First-principles data

* awaruite (Ni$_3$Fe): PBEsol electronic DOS in a window of about ±0.4 eV centered on the Fermi energy 0.862 states/eV per atom, DOS spin polarization near E$_F$ -58.56 %, largest local spin magnetic moment μ$_{spin}$ 2.933 μB; vs experiment: ordered moment = 3 μB (for Fe, ordered alloy, approximate value, neutron scattering)
* HfSnO4 (Cmmm), (010) surface, 3.4 Å film: LDA (remark: doubtful: it includes the strain energy of another functional's geometry) surface formation energy 2.32 J m-2